Computed values

| Crystal | Case | Functional | Remark | Result |
|---|---|---|---|---|
| amorphous In-Zn-O with In:Zn = 1:1 | In atom (bonded to 6 O; 3.49 Å from the defect) at an O vacancy (charge +2; the missing O was bonded to 2 In and 2 Zn; nearest metals In at 2.1 Å, In at 2.2 Å, Zn at 2.4 Å, Zn at 2.7 Å and Zn at 3.3 Å) | HSE06 on r²SCAN geometries | such values missed their lab check, which had only other elements; a learned potential made the glass | quadrupole coupling constant C_Q of ¹¹⁵In -157 MHz |
| amorphous In-Zn oxide (In:Zn = 2:1) | In atom (bonded to 6 O; to 5 O without the defect; 3.70 Å from the defect) at an O vacancy holding one H (charge +1; as H on metal; the missing O was bonded to 4 In and 1 Zn; nearest metals Zn at 2.1 Å, In at 2.3 Å, In at 2.3 Å, In at 2.5 Å and In at 2.7 Å) | r²SCAN | such values missed their lab check, which had only other elements; a learned potential made the glass | quadrupole coupling constant C_Q of ¹¹⁵In 126 MHz; quadrupolar asymmetry parameter η_Q 0.66 |
| amorphous indium gallium zinc oxide with an atomic ratio of In:Ga:Zn = 10:1:1 | In atom (bonded to 5 O; 4.00 Å from the defect) at interstitial H (charge -1; as a hydroxyl; nearest metals In at 2.6 Å, In at 2.6 Å, In at 2.7 Å, In at 2.8 Å and In at 3.1 Å) | HSE06 on r²SCAN geometries | such values missed their lab check, which had only other elements; a learned potential made the glass; it may ionize in a larger cell; metals trap two of the electrons, and in HSE06 such forms are almost never as stable as charge +1 | quadrupole coupling constant C_Q of ¹¹⁵In 277 MHz |
| amorphous In-Ga-Zn oxide (In:Ga:Zn = 3:1:1) | In atom (bonded to 5 O; to 6 O without the defect; 2.63 Å from the defect) at an O vacancy holding one H (charge -1; as H on metal; the missing O was bonded to 4 In; nearest metals In at 2.1 Å, In at 2.1 Å, In at 2.5 Å, In at 2.6 Å and In at 2.8 Å) | r²SCAN | such values missed their lab check, which had only other elements; a learned potential made the glass; it may ionize in a larger cell; metals trap two of the electrons, and in HSE06 such forms are almost never as stable as charge +1 | quadrupole coupling constant C_Q of ¹¹⁵In 228 MHz; quadrupolar asymmetry parameter η_Q 0.58 |
| amorphous In-Ga oxide (In:Ga = 2:1) | In atom (bonded to 6 O; 3.07 Å from the defect) at interstitial H (charge +1; as a hydroxyl; nearest metals In at 2.5 Å, In at 2.5 Å, In at 2.6 Å, In at 2.9 Å and Ga at 3.0 Å) | LAK on r²SCAN geometries | such values missed their lab check, which had only other elements; a learned potential made the glass | quadrupole coupling constant C_Q of ¹¹⁵In 168 MHz |
| amorphous In-Ga-O with In:Ga = 3:1 | In atom (bonded to 5 O at 2.04 to 2.26 Å), defect-free quenched configuration #8 | r²SCAN with semicore states | such values missed their lab check, which had only other elements; a learned potential made the glass | quadrupole coupling constant C_Q of ¹¹⁵In 214 MHz |
| amorphous In-Zn-O with In:Zn = 1:3 | In atom (bonded to 5 O; 2.96 Å from the defect) at interstitial H (charge +1; as a hydroxyl; nearest metals Zn at 2.4 Å, Zn at 2.4 Å, Zn at 2.5 Å, Zn at 2.5 Å and In at 3.0 Å) | r²SCAN | such values missed their lab check, which had only other elements; a learned potential made the glass; includes a lasting rearrangement of the glass | quadrupole coupling constant C_Q of ¹¹⁵In -277 MHz; quadrupolar asymmetry parameter η_Q 0.80 |
| amorphous In-Ga-O with In:Ga = 1:1 | In atom (bonded to 5 O at 2.07 to 2.21 Å), defect-free quenched configuration #5 | LAK on r²SCAN geometries | such values missed their lab check, which had only other elements; a learned potential made the glass | quadrupole coupling constant C_Q of ¹¹⁵In 292 MHz |